First-principles data

When a 2D slab of P1 Sb1 (strained +1.5% along both in-plane axes) is calculated with r2SCAN+D3(BJ) (remark: doubtful), the electron affinity is 4.01 eV.
When a sheet of BO2N is calculated with rev-vdW-DF2 (remark: doubtful), the electron affinity is 7.46 eV.
We ran r2SCAN on a 2D slab of Hf2 S2 Se1 Te1 and found that its electron affinity is 4.84 eV.
When a 2D slab of Al2 B1 N3 (strained -2% along both in-plane axes) is calculated with HSE06@PBE, the electron affinity is 1.71 eV.
We ran TPSS on a 2D slab of Pt1 S4 Sn1 (strained +0.5% along both in-plane axes) and found that its electron affinity is 4.85 eV.
When a sheet of BiSbS3 (+1.6% biaxial strain in its plane) is calculated with PBE (remark: doubtful), the electron affinity is 5.39 eV.
When a 2D slab of ordered Mg0.5Zn0.5Cl2 is calculated with PBE, the electron affinity is 3.31 eV.
When a 2D slab of Se1 Tl2 is calculated with WC, the electron affinity is 3.30 eV.
When a 2D slab of Al1 N1 (uniaxially strained by -0.8% along a shortest lattice vector) is calculated with PBE0@PBE, the electron affinity is 1.79 eV.
We ran HSE06 on a 2D slab of I1 P1 W1 (in the unit cell of WPBr) (remark: doubtful: the step to a band edge, which was taken from another method's bands, may not hold here) and found that its electron affinity is 5.75 eV.
We ran SCAN on a 2D slab of S2 Zr1 (ε_xx = +1.5%, other strain components zero, x ∥ shortest lattice vector) and found that its electron affinity is 5.24 eV.
We ran HSE06@PBE on a sheet of CdSn3O4 (remark: doubtful) and found that its electron affinity is 2.44 eV.
When a 2D slab of ordered GeS0.5Se1.5 (in the unit cell of Hf2SSe3) is calculated with PBE, the electron affinity is 5.94 eV.
When a 2D slab of ordered GaSe0.5S0.5 (ε_xx = +2%, other strain components zero, x ∥ shortest lattice vector) is calculated with HSE06 (remark: doubtful), the electron affinity is 3.69 eV.
We ran WC on a 2D slab of Te2 W1 (strained +3% along both in-plane axes) and found that its electron affinity is 3.91 eV.
When a 2D slab of As1 B1 is calculated with r2SCAN+D3(BJ), the electron affinity is 4.10 eV.
When a 2D slab of Ga1 S1 is calculated with HSE06@PBE, the electron affinity is 3.57 eV.
When a 2D slab of Al1 Ge2 S5 Sb1 (strained +0.8% along both in-plane axes) is calculated with PBEsol (remark: doubtful), the electron affinity is 4.25 eV.
We ran PBEsol on a 2D slab of ordered Hf0.5Zr0.5S2 (strained +3% along both in-plane axes) and found that its electron affinity is 5.17 eV.
We ran PBE on a 2D slab of ordered W0.5Mo0.5O3 (strained -0.8% along both in-plane axes) (remark: doubtful) and found that its electron affinity is 6.97 eV.
When a 2D slab of Cl6 Na1 Nb1 (strained +3% along both in-plane axes) is calculated with PBE, the electron affinity is 5.35 eV.
We ran BLYP on a 2D slab of Ga1 In5 Se6 (strained +2% along both in-plane axes) and found that its electron affinity is 4.20 eV.
We ran r2SCAN on a 2D slab of S2 Se2 Ti1 Zr1 and found that its electron affinity is 5.65 eV.
When a 2D slab of Se1 Sn1 (strained -1% along both in-plane axes) is calculated with PBEsol (remark: doubtful: the k-points may have missed a band edge, or a crossing of bands), the electron affinity is 3.43 eV.